Computed values

crystal & system & theory & remark & result \\
\hline
an isolated pair of neutral Te and Tl atoms & lowest electronic state found, classical scattering by the repulsive part of the potential, by centre-of-mass energy & scalar-relativistic LDA & not checked against measurements & momentum-transfer cross section (at 100 eV) 5.89 Å²; momentum-transfer cross section (at 300 eV) 3.93 Å²; momentum-transfer cross section (at 1000 eV) 2.31 Å²; momentum-transfer cross section (at 3000 eV) 1.29 Å² \\
two-atom system of uncharged Al and Ge in free space & lowest-lying state found, classical elastic scattering, repulsive part of the interaction, vs. relative kinetic energy & scalar-relativistic MP2 & not checked against measurements & momentum-transfer cross section (at 100 eV) 3.09 Å²; momentum-transfer cross section (at 300 eV) 1.80 Å²; momentum-transfer cross section (at 1000 eV) 0.905 Å²; momentum-transfer cross section (at 3000 eV) 0.416 Å² \\
two-atom system of uncharged I and Pt in free space & lowest-lying state found, classical elastic scattering, repulsive part of the interaction, vs. relative kinetic energy & scalar-relativistic MP2 & not checked against measurements & momentum-transfer cross section (at 100 eV) 5.73 Å²; momentum-transfer cross section (at 300 eV) 3.86 Å²; momentum-transfer cross section (at 1000 eV) 2.25 Å² \\
two-atom system of uncharged Mg and Hg in free space & lowest-lying state found, classical elastic scattering, repulsive part of the interaction, vs. relative kinetic energy & scalar-relativistic PBE0 & not checked against measurements & momentum-transfer cross section (at 100 eV) 4.05 Å²; momentum-transfer cross section (at 300 eV) 2.44 Å²; momentum-transfer cross section (at 1000 eV) 1.25 Å²; momentum-transfer cross section (at 3000 eV) 0.623 Å² \\
two-atom system of uncharged Al and Sb in free space & lowest-lying state found, classical elastic scattering, repulsive part of the interaction, vs. relative kinetic energy & scalar-relativistic LDA & not checked against measurements; the basis may hold a barely bound electron too tightly & momentum-transfer cross section (at 3000 eV) 0.563 Å² \\
two-atom system of uncharged Cl and V in free space & lowest-lying state found, classical elastic scattering, repulsive part of the interaction, vs. relative kinetic energy & scalar-relativistic r²SCAN & not checked against measurements & momentum-transfer cross section (at 100 eV) 3.19 Å²; momentum-transfer cross section (at 300 eV) 1.89 Å²; momentum-transfer cross section (at 1000 eV) 0.918 Å²; momentum-transfer cross section (at 3000 eV) 0.414 Å² \\
two-atom system of uncharged Zr and Te in free space & lowest-lying state found, classical elastic scattering, repulsive part of the interaction, vs. relative kinetic energy & scalar-relativistic Hartree-Fock & not checked against measurements & momentum-transfer cross section (at 100 eV) 5.77 Å²; momentum-transfer cross section (at 300 eV) 3.52 Å²; momentum-transfer cross section (at 1000 eV) 1.90 Å²; momentum-transfer cross section (at 3000 eV) 1.02 Å² \\
two-atom system of uncharged He and Tc in free space & lowest-lying state found, classical elastic scattering, repulsive part of the interaction, vs. relative kinetic energy & scalar-relativistic r²SCAN & not checked against measurements & momentum-transfer cross section (at 100 eV) 1.56 Å²; momentum-transfer cross section (at 300 eV) 0.802 Å²; momentum-transfer cross section (at 1000 eV) 0.328 Å²; momentum-transfer cross section (at 3000 eV) 0.115 Å² \\
an isolated pair of neutral Al and Sr atoms & lowest electronic state found, classical scattering by the repulsive part of the potential, by centre-of-mass energy & scalar-relativistic ωB97M-V & not checked against measurements & momentum-transfer cross section (at 100 eV) 3.97 Å²; momentum-transfer cross section (at 300 eV) 2.16 Å²; momentum-transfer cross section (at 1000 eV) 1.03 Å²; momentum-transfer cross section (at 3000 eV) 0.474 Å² \\
two-atom system of uncharged Be and Cr in free space & lowest-lying state found, classical elastic scattering, repulsive part of the interaction, vs. relative kinetic energy & scalar-relativistic MP2 & not checked against measurements & momentum-transfer cross section (at 100 eV) 1.69 Å²; momentum-transfer cross section (at 300 eV) 0.892 Å²; momentum-transfer cross section (at 1000 eV) 0.364 Å²; momentum-transfer cross section (at 3000 eV) 0.141 Å² \\
an isolated pair of neutral Be and Nb atoms & lowest electronic state found, classical scattering by the repulsive part of the potential, by centre-of-mass energy & scalar-relativistic ωB97M-V & not checked against measurements & momentum-transfer cross section (at 100 eV) 2.22 Å²; momentum-transfer cross section (at 300 eV) 1.20 Å²; momentum-transfer cross section (at 1000 eV) 0.529 Å²; momentum-transfer cross section (at 3000 eV) 0.212 Å² \\
two-atom system of uncharged Ga and Kr in free space & lowest-lying state found, classical elastic scattering, repulsive part of the interaction, vs. relative kinetic energy & scalar-relativistic CCSD(T) & not checked against measurements & momentum-transfer cross section (at 100 eV) 4.17 Å²; momentum-transfer cross section (at 300 eV) 2.51 Å²; momentum-transfer cross section (at 1000 eV) 1.39 Å²; momentum-transfer cross section (at 3000 eV) 0.723 Å² \\
two-atom system of uncharged H and W in free space & lowest-lying state found, classical elastic scattering, repulsive part of the interaction, vs. relative kinetic energy & scalar-relativistic ωB97M-V & not checked against measurements & momentum-transfer cross section (at 100 eV) 1.18 Å²; momentum-transfer cross section (at 300 eV) 0.581 Å²; momentum-transfer cross section (at 1000 eV) 0.225 Å²; momentum-transfer cross section (at 3000 eV) 0.0834 Å² \\
two-atom system of uncharged Ca and As in free space & lowest-lying state found, classical elastic scattering, repulsive part of the interaction, vs. relative kinetic energy & scalar-relativistic ωB97M-V & not checked against measurements & momentum-transfer cross section (at 100 eV) 3.93 Å²; momentum-transfer cross section (at 300 eV) 2.31 Å²; momentum-transfer cross section (at 1000 eV) 1.12 Å²; momentum-transfer cross section (at 3000 eV) 0.557 Å² \\
two-atom system of uncharged H and C in free space & lowest-lying state found, classical elastic scattering, repulsive part of the interaction, vs. relative kinetic energy & scalar-relativistic CCSD(T) & not checked against measurements & momentum-transfer cross section (at 100 eV) 0.374 Å²; momentum-transfer cross section (at 300 eV) 0.128 Å²; momentum-transfer cross section (at 1000 eV) 0.0279 Å² \\
two-atom system of uncharged Cl and Ge in free space & lowest-lying state found, classical elastic scattering, repulsive part of the interaction, vs. relative kinetic energy & scalar-relativistic ωB97M-V & not checked against measurements & momentum-transfer cross section (at 100 eV) 3.53 Å²; momentum-transfer cross section (at 300 eV) 2.03 Å²; momentum-transfer cross section (at 1000 eV) 1.03 Å²; momentum-transfer cross section (at 3000 eV) 0.495 Å² \\
two-atom system of uncharged S and Ar in free space & lowest-lying state found, classical elastic scattering, repulsive part of the interaction, vs. relative kinetic energy & scalar-relativistic Hartree-Fock & not checked against measurements & momentum-transfer cross section (at 100 eV) 3.41 Å²; momentum-transfer cross section (at 300 eV) 1.95 Å²; momentum-transfer cross section (at 1000 eV) 0.832 Å²; momentum-transfer cross section (at 3000 eV) 0.357 Å² \\
two-atom system of uncharged Mg and W in free space & lowest-lying state found, classical elastic scattering, repulsive part of the interaction, vs. relative kinetic energy & scalar-relativistic CCSD(T) & not checked against measurements; less sure, as one determinant describes the pair poorly & momentum-transfer cross section (at 300 eV) 2.25 Å²; momentum-transfer cross section (at 1000 eV) 1.15 Å²; momentum-transfer cross section (at 3000 eV) 0.578 Å² \\
two-atom system of uncharged O and Rh in free space & lowest-lying state found, classical elastic scattering, repulsive part of the interaction, vs. relative kinetic energy & scalar-relativistic MP2 & not checked against measurements & momentum-transfer cross section (at 100 eV) 2.50 Å²; momentum-transfer cross section (at 300 eV) 1.56 Å²; momentum-transfer cross section (at 1000 eV) 0.816 Å² \\
two-atom system of uncharged Tc and Sn in free space & lowest-lying state found, classical elastic scattering, repulsive part of the interaction, vs. relative kinetic energy & scalar-relativistic r²SCAN & not checked against measurements & momentum-transfer cross section (at 100 eV) 5.31 Å²; momentum-transfer cross section (at 300 eV) 3.36 Å²; momentum-transfer cross section (at 1000 eV) 1.88 Å²; momentum-transfer cross section (at 3000 eV) 1.03 Å² \\
two-atom system of uncharged Be and Sn in free space & lowest-lying state found, classical elastic scattering, repulsive part of the interaction, vs. relative kinetic energy & scalar-relativistic CCSD(T) & not checked against measurements & momentum-transfer cross section (at 100 eV) 2.49 Å²; momentum-transfer cross section (at 300 eV) 1.36 Å²; momentum-transfer cross section (at 1000 eV) 0.591 Å²; momentum-transfer cross section (at 3000 eV) 0.245 Å² \\
two-atom system of uncharged H and F in free space & lowest-lying state found, classical elastic scattering, repulsive part of the interaction, vs. relative kinetic energy & scalar-relativistic CCSD(T) & not checked against measurements & momentum-transfer cross section (at 100 eV) 0.362 Å²; momentum-transfer cross section (at 300 eV) 0.156 Å²; momentum-transfer cross section (at 1000 eV) 0.0423 Å² \\
an isolated pair of neutral Ca and Mo atoms & lowest electronic state found, classical scattering by the repulsive part of the potential, by centre-of-mass energy & scalar-relativistic PBE0 & not checked against measurements & momentum-transfer cross section (at 100 eV) 3.96 Å²; momentum-transfer cross section (at 300 eV) 2.44 Å²; momentum-transfer cross section (at 1000 eV) 1.30 Å²; momentum-transfer cross section (at 3000 eV) 0.637 Å² \\
two-atom system of uncharged He and Cs in free space & lowest-lying state found, classical elastic scattering, repulsive part of the interaction, vs. relative kinetic energy & scalar-relativistic CCSD(T) & not checked against measurements; a point of its curve is missing & momentum-transfer cross section (at 3000 eV) 0.146 Å² \\
two-atom system of uncharged Be and I in free space & lowest-lying state found, classical elastic scattering, repulsive part of the interaction, vs. relative kinetic energy & scalar-relativistic CCSD(T) & not checked against measurements; the basis may hold a barely bound electron too tightly & momentum-transfer cross section (at 3000 eV) 0.256 Å² \\
single gas-phase pair of neutral Ag atoms & lowest-lying state found, classical elastic scattering, repulsive part of the interaction, vs. relative kinetic energy & scalar-relativistic Hartree-Fock & not checked against measurements & momentum-transfer cross section (at 100 eV) 5.36 Å²; momentum-transfer cross section (at 300 eV) 3.39 Å²; momentum-transfer cross section (at 1000 eV) 1.89 Å²; momentum-transfer cross section (at 3000 eV) 1.04 Å² \\
two-atom system of uncharged Sb and Au in free space & lowest-lying state found, classical elastic scattering, repulsive part of the interaction, vs. relative kinetic energy & scalar-relativistic PBE0 & not checked against measurements & momentum-transfer cross section (at 100 eV) 5.77 Å²; momentum-transfer cross section (at 300 eV) 3.85 Å²; momentum-transfer cross section (at 1000 eV) 2.22 Å²; momentum-transfer cross section (at 3000 eV) 1.25 Å² \\
an isolated pair of neutral He and Pb atoms & lowest electronic state found, classical scattering by the repulsive part of the potential, by centre-of-mass energy & scalar-relativistic CCSD(T) & not checked against measurements & momentum-transfer cross section (at 100 eV) 1.98 Å²; momentum-transfer cross section (at 300 eV) 1.01 Å²; momentum-transfer cross section (at 1000 eV) 0.429 Å²; momentum-transfer cross section (at 3000 eV) 0.170 Å² \\
two-atom system of uncharged Mo and Tl in free space & lowest-lying state found, classical elastic scattering, repulsive part of the interaction, vs. relative kinetic energy & scalar-relativistic ωB97M-V & not checked against measurements & momentum-transfer cross section (at 100 eV) 5.64 Å²; momentum-transfer cross section (at 300 eV) 3.59 Å²; momentum-transfer cross section (at 1000 eV) 2.07 Å²; momentum-transfer cross section (at 3000 eV) 1.16 Å² \\
two-atom system of uncharged Kr and In in free space & lowest-lying state found, classical elastic scattering, repulsive part of the interaction, vs. relative kinetic energy & scalar-relativistic ωB97M-V & not checked against measurements & momentum-transfer cross section (at 100 eV) 5.11 Å²; momentum-transfer cross section (at 300 eV) 3.16 Å²; momentum-transfer cross section (at 1000 eV) 1.77 Å²; momentum-transfer cross section (at 3000 eV) 0.920 Å² \\
two-atom system of uncharged Sr and Ag in free space & lowest-lying state found, classical elastic scattering, repulsive part of the interaction, vs. relative kinetic energy & scalar-relativistic Hartree-Fock & not checked against measurements & momentum-transfer cross section (at 100 eV) 4.89 Å²; momentum-transfer cross section (at 300 eV) 3.10 Å²; momentum-transfer cross section (at 1000 eV) 1.77 Å²; momentum-transfer cross section (at 3000 eV) 0.928 Å² \\
two-atom system of uncharged B and Te in free space & lowest-lying state found, classical elastic scattering, repulsive part of the interaction, vs. relative kinetic energy & scalar-relativistic ωB97M-V & not checked against measurements & momentum-transfer cross section (at 100 eV) 2.81 Å²; momentum-transfer cross section (at 300 eV) 1.54 Å²; momentum-transfer cross section (at 1000 eV) 0.709 Å²; momentum-transfer cross section (at 3000 eV) 0.298 Å² \\